First-principles data

crystal, space group, system, theory, remark, result
TbAuAl, Pnma, -, DFT (r2SCAN), -, electric field gradient Vzz at Au 10.3 ×10²¹ V/m²; EFG asymmetry parameter η at the Au site 0.84; magnitude of e²qQ/h at the Au site 136 MHz; highest pure quadrupole resonance frequency of gold 75.5 MHz
InGa5As4, R3m, -, r²SCAN + SOC, "The undoped crystal's own electrons and holes change the coefficient by 10 μV/K or more up to 10²⁰ per cm³ at 300 K, up to 10²⁰ at 600 K and up to 10²⁰ at 900 K, and the second set's often at heavier doping and lower temperature too. Those values, of which some even have their sign reversed, hang on the overlap, and on giving electrons and holes the same relaxation time. r2SCAN can close a real gap. HSE06 gives these bands no gap", intrinsic S at 600 K -6 uV/K
tetragonal HgBa2Li3Sb4, P-4m2, -, r²SCAN+rVV10, -, magnitude of e²qQ/h at the Hg site 2.92 MHz; highest pure quadrupole resonance frequency of mercury 1.46 MHz
hexagonal AuHf2C, P6_3/mmc, Au-197 Mossbauer data, DFT (r2SCAN), -, Au Mössbauer ΔEQ -4.57 mm/s; electric field gradient Vzz at Au -43.1 ×10²¹ V/m²; EFG asymmetry parameter η at the Au site 0.00